Computed values

Q: What does optB88-vdW//rev-vdW-DF2 give for Ru(acac)2(CO)2 adsorbed on Ru(0001) (acac: acetylacetonate) (remark: the same calculation in rev-vdW-DF2 missed its lab check on binding energies)?
A: The G$_{ads}$ (harmonic), 10 Pa, 200 °C is -1.16 eV, the G$_{ads}$ (harmonic), 10 Pa, 300 °C is -0.80 eV and the G$_{ads}$ (harmonic), 10 Pa, 400 °C is -0.45 eV.

Task: estimate the a mean-field microkinetic model on r2SCAN+rVV10//rev-vdW-DF2 (worse than guessing on published processes) result for AB-type thermal ALD of IrSi (A = Ir(Cp)(CO)2, B = Si$_3$H$_8$) on Si-terminated IrSi(011) (cell axes b < a < c) (doses: 10 Pa for 2 s then 100 Pa for 10 s, with 5 s purges) (remark: this model missed its lab check; growth from the precursor alone may be false; the precursor already loosens a ligand as it lands; the model has no sink for the precursor's carbon, so any that stays limits growth; self-limited growth, off the film's composition, with solid C favoured).
Answer: net growth per cycle (GPC) of Ir at 400 °C 2.3 atoms/nm² and net growth per cycle (GPC) of Si at 400 °C 3.9 atoms/nm²

Q: What does HISS give for Cl occupying the oxygen site in amorphous 4:1:1 In-Ga-Zn oxide (oxygen position formerly bound to four indium atoms at 2.12, 2.15, 2.17 and 2.20 Å, Fermi level at the bottom of the conduction band, relative to half a molecule each of Cl$_2$ and O$_2$) (remark: a learned potential made the glass; not checked against measurements; one site in one model)?
A: The formation energy in charge state +1 is 2.53 eV.

Q: What does LAK on r2SCAN geometries give for an O atom (bonded to 1 Ga and 3 Zn; 3.00 Å from the defect) at an O vacancy holding one H (charge -1; as H on metal; the missing O was bonded to 2 Ga and 1 Zn; nearest metals Ga at 1.8 Å, Zn at 1.9 Å, Ga at 2.7 Å, Ga at 3.1 Å and Ga at 3.4 Å) in amorphous mixed oxide of indium, gallium and zinc in the atomic proportions 1:1:4 (remark: such values missed their lab check; a learned potential made the glass; it may ionize in a larger cell; metals trap two of the electrons, and in HSE06 such forms are almost never as stable as charge +1)?
A: The ¹⁷O quadrupolar coupling constant C_Q is -2.30 MHz.

Task: estimate the r2SCAN result for the 14 O atoms (those within 4 Å of the defect) at an O vacancy holding one H (charge -1; as H on metal; the missing O was bonded to 2 In and 1 Zn; nearest metals In at 1.9 Å, Zn at 2.2 Å, In at 2.2 Å, Ga at 3.3 Å and Ga at 3.6 Å) in amorphous InGaZnO4 (remark: not checked against measurements; a learned potential made the glass; it may ionize in a larger cell; metals trap two of the electrons, and in HSE06 such forms are almost never as stable as charge +1; includes a lasting rearrangement of the glass; without the cell's charged background, about 0.2 eV higher per unit of positive charge).
Answer: average O 1s XPS binding-energy shift (initial-state approximation, referenced to the same atoms without the defect) -0.08 eV

Q: What does r2SCAN give for a substitutional Rh impurity in Cu in Fm-3m (supercell, N$_{sites}$ = 108)?
A: The Rh magnetic moment is 0.00 Bohr magnetons.

Q: What does transition-state theory on RPBE//r2SCAN+rVV10 give for the reaction Si2H6(g) + H* → SiH3* + SiH4(g) (exchange with a surface group; the molecule's Si atom gives one of its own H atoms to the leaving group, and takes the surface's) at a surface Si atom at a step's edge on H/Si(001)-(2×1) with unrebonded SB-type steps (4.73 nm² supercell) (remark: not checked against measurements)?
A: The log10 of the rate in s⁻¹ per unoccupied site for gas-phase reactant at 1 Torr crossing the barrier at 400 °C is -12.8, the log10 of the rate in s⁻¹ per unoccupied site for gas-phase reactant at 1 Torr crossing the barrier at 600 °C is -9.3, the log10 of the rate in s⁻¹ per unoccupied site for gas-phase reactant at 1 Torr crossing the barrier at 800 °C is -7.0 and the log10 of the rate in s⁻¹ per unoccupied site for gas-phase reactant at 1 Torr crossing the barrier at 1000 °C is -5.4.

Q: What does HSE06 give for Ti_ad on free-standing ML phosphorene (remark: the same atoms are lower as another defect; the spin is unsure; such sites, shapes and spins missed their lab check)?
A: The total spin magnetisation (q = -1) is 3 Bohr magnetons.

Q: What does PBE0-D3(BJ)//ωB97X-D3(BJ) give for the gas-phase dissociation CH2NHMe → CH3NHCH + H (parent molecule: methylaminomethyl radical) (remark: not checked against measurements)?
A: The BDE at 0 K is 3.13 eV.

Task: estimate the PBEsol + Boltzmann transport result for CsCl-type IrAl(110) roughened by 0.75 monolayer of its own atoms on random lattice sites (mean of 2 samples, 101 Å² surface cell) (remark: the same calculation in r2SCAN missed its lab check on pure metals; a wider cell would probably scatter more).
Answer: surface diffuseness 1 − p (0 = fully specular) 0.492, Δρ·d per surface, thick-film limit, averaged over current directions 20.11 μΩ cm nm, resistivity size-effect coefficient per surface, Δρ × t, thick-film limit, transport along [001] 16.78 μΩ cm nm and resistivity size-effect coefficient per surface, Δρ × t, thick-film limit, transport along [1-10] 23.30 μΩ cm nm

Task: estimate the rev-vdW-DF2 result for the band of the O-H stretch of OH bonded to Si (2 modes per cell) at the reacting site before the step O-H* + Si(nPr)Cl3 → O-Si(nPr)Cl2* + HCl on α-cristobalite SiO2(101) with 4.9 single silanols per nm² (1.6 nm² cell) (remark: not checked against measurements).
Answer: infrared band strength per cell for out-of-plane polarisation 6.0 km/mol

Task: estimate the LDA on r2SCAN+rVV10 geometries result for Nb substituting for Ga at the 180° domain wall on (21-30) in wurtzite GaN (an IDB* broken by a kink at every 2.5 cells, which steps forward by shifting these kinks along, carrying one defect of charge +2 on every 87 Å² of wall) (remark: not checked against measurements; uncorrected for its images' field, which can attract the wall).
Answer: domain-wall step barrier through the defect, easier direction 0.657 eV, E$_b$ (wall step through the defect, harder direction) 0.661 eV, overall DW propagation barrier across the defect site (easier direction) 1.350 eV and E$_a$ for domain-wall motion past the defect (overall, hard direction) 1.350 eV